Computed values

Q: What does LAK give for the (11-20) surface of InBiSe2 (R3m) (8.4 Å film)?
A: The ionization potential is 4.78 eV.